Simulation summary

Compound	Symmetry	Case	Theory	Remark	Result
triclinic AgZn₃InS₅	P1	temperature: 300	Boltzmann equation in the hybrid HSE06	-	direction-averaged lattice thermal conductivity κ_lat at room temperature from the HSE06 phonon BTE 4.67 W m⁻¹ K⁻¹; lattice thermal conductivity along the least conductive direction at room temperature (BTE, HSE06) 4.27 W m⁻¹ K⁻¹; lattice thermal conductivity anisotropy ratio κ_max/κ_min at room temperature (BTE, HSE06) 1.23; mode-averaged relative phonon linewidth ⟨Γ/ω⟩ (HSE06 + BTE, 300 K) 1.85 %; wave-like tunneling fraction of κL at room temperature from the Boltzmann transport equation with HSE06 3.33 %
orthorhombic Cs₂Pd₃S₄	Fmmm	temperature: 300	Boltzmann equation in the hybrid HSE06	-	direction-averaged lattice thermal conductivity κ_lat at room temperature from the HSE06 phonon BTE 2.68 W m⁻¹ K⁻¹; lattice thermal conductivity along the least conductive direction at room temperature (BTE, HSE06) 0.22 W m⁻¹ K⁻¹; lattice thermal conductivity anisotropy ratio κ_max/κ_min at room temperature (BTE, HSE06) 19.07; mode-averaged relative phonon linewidth ⟨Γ/ω⟩ (HSE06 + BTE, 300 K) 1.76 %; wave-like tunneling fraction of κL at room temperature from the Boltzmann transport equation with HSE06 2.87 %
tetragonal LiAgAl₂Se₄	I4̄	temperature: 300	Boltzmann equation in the hybrid HSE06	-	direction-averaged lattice thermal conductivity κ_lat at room temperature from the HSE06 phonon BTE 2.75 W m⁻¹ K⁻¹; lattice thermal conductivity along the least conductive direction at room temperature (BTE, HSE06) 2.60 W m⁻¹ K⁻¹; lattice thermal conductivity anisotropy ratio κ_max/κ_min at room temperature (BTE, HSE06) 1.09; mode-averaged relative phonon linewidth ⟨Γ/ω⟩ (HSE06 + BTE, 300 K) 2.72 %; wave-like tunneling fraction of κL at room temperature from the Boltzmann transport equation with HSE06 3.54 %
Mg2SnGeP4	I-4	temperature: 300	Boltzmann equation in the hybrid HSE06	-	direction-averaged lattice thermal conductivity κ_lat at room temperature from the HSE06 phonon BTE 18.87 W m⁻¹ K⁻¹; lattice thermal conductivity along the least conductive direction at room temperature (BTE, HSE06) 18.27 W m⁻¹ K⁻¹; lattice thermal conductivity anisotropy ratio κ_max/κ_min at room temperature (BTE, HSE06) 1.10; mode-averaged relative phonon linewidth ⟨Γ/ω⟩ (HSE06 + BTE, 300 K) 0.71 %; wave-like tunneling fraction of κL at room temperature from the Boltzmann transport equation with HSE06 0.55 %
BaCu(PO4)F	P212121	temperature: 300	Boltzmann equation in the hybrid HSE06	without scattering by spins	direction-averaged lattice thermal conductivity κ_lat at room temperature from the HSE06 phonon BTE 1.31 W m⁻¹ K⁻¹; lattice thermal conductivity along the least conductive direction at room temperature (BTE, HSE06) 1.11 W m⁻¹ K⁻¹; lattice thermal conductivity anisotropy ratio κ_max/κ_min at room temperature (BTE, HSE06) 1.29
tetragonal Ga₂GeO₅	I4₁/amd	temperature: 300	Boltzmann equation in the hybrid HSE06	-	direction-averaged lattice thermal conductivity κ_lat at room temperature from the HSE06 phonon BTE 4.00 W m⁻¹ K⁻¹; lattice thermal conductivity along the least conductive direction at room temperature (BTE, HSE06) 2.09 W m⁻¹ K⁻¹; lattice thermal conductivity anisotropy ratio κ_max/κ_min at room temperature (BTE, HSE06) 2.37; mode-averaged relative phonon linewidth ⟨Γ/ω⟩ (HSE06 + BTE, 300 K) 5.05 %; wave-like tunneling fraction of κL at room temperature from the Boltzmann transport equation with HSE06 18.18 %
tetragonal CaAu₂O₄	I4₁/a	temperature: 300	Boltzmann equation in the hybrid HSE06	-	direction-averaged lattice thermal conductivity κ_lat at room temperature from the HSE06 phonon BTE 9.38 W m⁻¹ K⁻¹; lattice thermal conductivity along the least conductive direction at room temperature (BTE, HSE06) 9.02 W m⁻¹ K⁻¹; lattice thermal conductivity anisotropy ratio κ_max/κ_min at room temperature (BTE, HSE06) 1.12; mode-averaged relative phonon linewidth ⟨Γ/ω⟩ (HSE06 + BTE, 300 K) 1.32 %; wave-like tunneling fraction of κL at room temperature from the Boltzmann transport equation with HSE06 2.35 %
monoclinic Cd₂Zn₂Te₃Se	C2	temperature: 300	Boltzmann equation in the hybrid HSE06	-	direction-averaged lattice thermal conductivity κ_lat at room temperature from the HSE06 phonon BTE 5.39 W m⁻¹ K⁻¹; lattice thermal conductivity along the least conductive direction at room temperature (BTE, HSE06) 5.23 W m⁻¹ K⁻¹; lattice thermal conductivity anisotropy ratio κ_max/κ_min at room temperature (BTE, HSE06) 1.07; mode-averaged relative phonon linewidth ⟨Γ/ω⟩ (HSE06 + BTE, 300 K) 1.32 %; wave-like tunneling fraction of κL at room temperature from the Boltzmann transport equation with HSE06 1.45 %
Sr2SF2	P-3m1	temperature: 300	Boltzmann equation in the hybrid HSE06	-	direction-averaged lattice thermal conductivity κ_lat at room temperature from the HSE06 phonon BTE 4.45 W m⁻¹ K⁻¹; lattice thermal conductivity along the least conductive direction at room temperature (BTE, HSE06) 4.21 W m⁻¹ K⁻¹; lattice thermal conductivity anisotropy ratio κ_max/κ_min at room temperature (BTE, HSE06) 1.17; mode-averaged relative phonon linewidth ⟨Γ/ω⟩ (HSE06 + BTE, 300 K) 2.89 %; wave-like tunneling fraction of κL at room temperature from the Boltzmann transport equation with HSE06 4.09 %
cubic lanthanum stannate (La₂Sn₂O₇)	Fd3̄m	temperature: 300	Boltzmann equation in the hybrid HSE06	-	direction-averaged lattice thermal conductivity κ_lat at room temperature from the HSE06 phonon BTE 6.45 W m⁻¹ K⁻¹; lattice thermal conductivity along the least conductive direction at room temperature (BTE, HSE06) 6.45 W m⁻¹ K⁻¹; lattice thermal conductivity anisotropy ratio κ_max/κ_min at room temperature (BTE, HSE06) 1.00; mode-averaged relative phonon linewidth ⟨Γ/ω⟩ (HSE06 + BTE, 300 K) 2.33 %; wave-like tunneling fraction of κL at room temperature from the Boltzmann transport equation with HSE06 6.99 %
Sr2TeBr2	P-3m1	temperature: 300	Boltzmann equation in the hybrid HSE06	relaxed again to a c axis 18% longer than its try's	direction-averaged lattice thermal conductivity κ_lat at room temperature from the HSE06 phonon BTE 2.18 W m⁻¹ K⁻¹; lattice thermal conductivity along the least conductive direction at room temperature (BTE, HSE06) 0.36 W m⁻¹ K⁻¹; lattice thermal conductivity anisotropy ratio κ_max/κ_min at room temperature (BTE, HSE06) 8.52; mode-averaged relative phonon linewidth ⟨Γ/ω⟩ (HSE06 + BTE, 300 K) 1.76 %
orthorhombic SrGaH₅	Pnma	temperature: 300	Boltzmann equation in the hybrid HSE06	-	direction-averaged lattice thermal conductivity κ_lat at room temperature from the HSE06 phonon BTE 1.46 W m⁻¹ K⁻¹; lattice thermal conductivity along the least conductive direction at room temperature (BTE, HSE06) 1.11 W m⁻¹ K⁻¹; lattice thermal conductivity anisotropy ratio κ_max/κ_min at room temperature (BTE, HSE06) 1.84; mode-averaged relative phonon linewidth ⟨Γ/ω⟩ (HSE06 + BTE, 300 K) 7.30 %; wave-like tunneling fraction of κL at room temperature from the Boltzmann transport equation with HSE06 23.00 %
monoclinic Mg₃Nb₂O₈	C2/c	temperature: 300	Boltzmann equation in the hybrid HSE06	-	direction-averaged lattice thermal conductivity κ_lat at room temperature from the HSE06 phonon BTE 5.10 W m⁻¹ K⁻¹; lattice thermal conductivity along the least conductive direction at room temperature (BTE, HSE06) 4.14 W m⁻¹ K⁻¹; lattice thermal conductivity anisotropy ratio κ_max/κ_min at room temperature (BTE, HSE06) 1.53; mode-averaged relative phonon linewidth ⟨Γ/ω⟩ (HSE06 + BTE, 300 K) 1.80 %; wave-like tunneling fraction of κL at room temperature from the Boltzmann transport equation with HSE06 13.00 %
orthorhombic Mg₂GaPN₄	Pmn2₁	temperature: 300	Boltzmann equation in the hybrid HSE06	-	direction-averaged lattice thermal conductivity κ_lat at room temperature from the HSE06 phonon BTE 44.58 W m⁻¹ K⁻¹; lattice thermal conductivity along the least conductive direction at room temperature (BTE, HSE06) 33.76 W m⁻¹ K⁻¹; lattice thermal conductivity anisotropy ratio κ_max/κ_min at room temperature (BTE, HSE06) 1.53; mode-averaged relative phonon linewidth ⟨Γ/ω⟩ (HSE06 + BTE, 300 K) 0.56 %; wave-like tunneling fraction of κL at room temperature from the Boltzmann transport equation with HSE06 0.48 %
trigonal aluminum arsenate (AlAsO₄)	P3₁21	temperature: 300	Boltzmann equation in the hybrid HSE06	-	direction-averaged lattice thermal conductivity κ_lat at room temperature from the HSE06 phonon BTE 3.85 W m⁻¹ K⁻¹; lattice thermal conductivity along the least conductive direction at room temperature (BTE, HSE06) 2.90 W m⁻¹ K⁻¹; lattice thermal conductivity anisotropy ratio κ_max/κ_min at room temperature (BTE, HSE06) 1.99; mode-averaged relative phonon linewidth ⟨Γ/ω⟩ (HSE06 + BTE, 300 K) 2.34 %; wave-like tunneling fraction of κL at room temperature from the Boltzmann transport equation with HSE06 12.30 %
Ga4GeAs2Te	I-42m	temperature: 300	Boltzmann equation in the hybrid HSE06	-	direction-averaged lattice thermal conductivity κ_lat at room temperature from the HSE06 phonon BTE 16.15 W m⁻¹ K⁻¹; lattice thermal conductivity along the least conductive direction at room temperature (BTE, HSE06) 14.88 W m⁻¹ K⁻¹; lattice thermal conductivity anisotropy ratio κ_max/κ_min at room temperature (BTE, HSE06) 1.13; mode-averaged relative phonon linewidth ⟨Γ/ω⟩ (HSE06 + BTE, 300 K) 0.67 %; wave-like tunneling fraction of κL at room temperature from the Boltzmann transport equation with HSE06 0.71 %
orthorhombic CaAgAs	Pnma	temperature: 300	Boltzmann equation in the hybrid HSE06	-	direction-averaged lattice thermal conductivity κ_lat at room temperature from the HSE06 phonon BTE 1.31 W m⁻¹ K⁻¹; lattice thermal conductivity along the least conductive direction at room temperature (BTE, HSE06) 1.19 W m⁻¹ K⁻¹; lattice thermal conductivity anisotropy ratio κ_max/κ_min at room temperature (BTE, HSE06) 1.29; mode-averaged relative phonon linewidth ⟨Γ/ω⟩ (HSE06 + BTE, 300 K) 3.50 %; wave-like tunneling fraction of κL at room temperature from the Boltzmann transport equation with HSE06 18.00 %
ilmenite sodium antimonate	-	temperature: 300	Boltzmann equation in the hybrid HSE06	-	direction-averaged lattice thermal conductivity κ_lat at room temperature from the HSE06 phonon BTE 9.19 W m⁻¹ K⁻¹; lattice thermal conductivity along the least conductive direction at room temperature (BTE, HSE06) 3.03 W m⁻¹ K⁻¹; lattice thermal conductivity anisotropy ratio κ_max/κ_min at room temperature (BTE, HSE06) 4.05; mode-averaged relative phonon linewidth ⟨Γ/ω⟩ (HSE06 + BTE, 300 K) 1.48 %; wave-like tunneling fraction of κL at room temperature from the Boltzmann transport equation with HSE06 2.36 %
monoclinic SrSnGeO₅	C2/c	temperature: 300	Boltzmann equation in the hybrid HSE06	-	direction-averaged lattice thermal conductivity κ_lat at room temperature from the HSE06 phonon BTE 4.16 W m⁻¹ K⁻¹; smallest principal value of the lattice thermal conductivity tensor at room temperature (HSE06) 3.24 W m⁻¹ K⁻¹; lattice thermal conductivity anisotropy ratio κ_max/κ_min at room temperature (BTE, HSE06) 1.70; mode-averaged relative phonon linewidth ⟨Γ/ω⟩ (HSE06 + BTE, 300 K) 2.23 %; wave-like tunneling fraction of κL at room temperature from the Boltzmann transport equation with HSE06 10.19 %
triclinic strontium germanate (SrGeO₃)	P1̄	temperature: 300	Boltzmann equation in the hybrid HSE06	-	direction-averaged lattice thermal conductivity κ_lat at room temperature from the HSE06 phonon BTE 1.83 W m⁻¹ K⁻¹; lattice thermal conductivity along the least conductive direction at room temperature (BTE, HSE06) 1.51 W m⁻¹ K⁻¹; lattice thermal conductivity anisotropy ratio κ_max/κ_min at room temperature (BTE, HSE06) 1.47; mode-averaged relative phonon linewidth ⟨Γ/ω⟩ (HSE06 + BTE, 300 K) 2.71 %; wave-like tunneling fraction of κL at room temperature from the Boltzmann transport equation with HSE06 18.89 %
AgCoF6	P-1	temperature: 300	Boltzmann equation in the hybrid HSE06	without scattering by spins	direction-averaged lattice thermal conductivity κ_lat at room temperature from the HSE06 phonon BTE 2.68 W m⁻¹ K⁻¹; lattice thermal conductivity along the least conductive direction at room temperature (BTE, HSE06) 1.11 W m⁻¹ K⁻¹; lattice thermal conductivity anisotropy ratio κ_max/κ_min at room temperature (BTE, HSE06) 3.71
rhombohedral Gd₃InO₆	R3̄	temperature: 300	Boltzmann equation in the hybrid HSE06	without scattering by spins	direction-averaged lattice thermal conductivity κ_lat at room temperature from the HSE06 phonon BTE 10.19 W m⁻¹ K⁻¹; lattice thermal conductivity along the least conductive direction at room temperature (BTE, HSE06) 9.40 W m⁻¹ K⁻¹; lattice thermal conductivity anisotropy ratio κ_max/κ_min at room temperature (BTE, HSE06) 1.12
Y3PdO	Pnma	temperature: 300	Boltzmann equation in the hybrid HSE06	without scattering by electrons; metallic, and in good metals electrons carry most of the heat; the lattice part leaves out scattering by electrons, so may be too high	direction-averaged lattice thermal conductivity κ_lat at room temperature from the HSE06 phonon BTE 2.08 W m⁻¹ K⁻¹; smallest principal value of the lattice thermal conductivity tensor at room temperature (HSE06) 2.04 W m⁻¹ K⁻¹; lattice thermal conductivity anisotropy ratio κ_max/κ_min at room temperature (BTE, HSE06) 1.03
CuGeAsTe	I212121	temperature: 300	Boltzmann equation in the hybrid HSE06	-	direction-averaged lattice thermal conductivity κ_lat at room temperature from the HSE06 phonon BTE 7.37 W m⁻¹ K⁻¹; lattice thermal conductivity along the least conductive direction at room temperature (BTE, HSE06) 7.00 W m⁻¹ K⁻¹; lattice thermal conductivity anisotropy ratio κ_max/κ_min at room temperature (BTE, HSE06) 1.12; mode-averaged relative phonon linewidth ⟨Γ/ω⟩ (HSE06 + BTE, 300 K) 1.33 %; wave-like tunneling fraction of κL at room temperature from the Boltzmann transport equation with HSE06 1.27 %